Calculated properties

DFT (LDA) run on AgK₂O₄Sb [I-4, no. 82], (001) biaxial strain, ε = +1% finished: energy relative to the unstrained cell = 1.000 meV/atom, mean in-plane stress, positive in tension = 0.968 GPa
SevenNet-0 (machine-learned potential) run on Cu₂GaInSe₄ [I-4, no. 82], uniaxial ε_[110] = +2%, ε⊥ = 0 finished: energy relative to the unstrained cell = 2.229 meV/atom, uniaxial stress, positive in tension = 1.472 GPa
Stillinger-Weber (force field) run on wurtzite CdSe, (10-10) biaxial strain, ε = -2% finished: energy relative to the unstrained cell = 7.696 meV/atom, mean in-plane stress, positive in tension = -2.273 GPa
PET-MAD-S 1.6 (machine-learned potential) run on AgH₆Rb₂Rh [P-3m1, no. 164], (0001) biaxial strain, ε = -4.5% finished: energy relative to the unstrained cell = 11.46 meV/atom, mean in-plane stress, positive in tension = -2.733 GPa
DFT-PBEsol run on cubic perovskite CsF₃Hg, (111) biaxial strain, ε = -3.6% finished: energy relative to the unstrained cell = 9.989 meV/atom, mean in-plane stress, positive in tension = -2.133 GPa
MEAM (force field) run on MnNi₅ [Cmmm, no. 65], +3.38% shear deformation between [100] and [010] finished: energy relative to the unstrained cell = 4.250 meV/atom, shear stress = 3.615 GPa
r2SCAN+D3(BJ) run on Bi₂GaInS₂ [Cm, no. 8], +3.38% shear deformation between [001] and [010] finished: energy relative to the unstrained cell = 1.912 meV/atom, shear stress = 0.634 GPa
DFT-PBEsol run on GaAl2PAs2 [I-4m2], -2% uniaxial strain along [001] finished: energy relative to the unstrained cell = 2.057 meV/atom, uniaxial stress, positive in tension = -1.440 GPa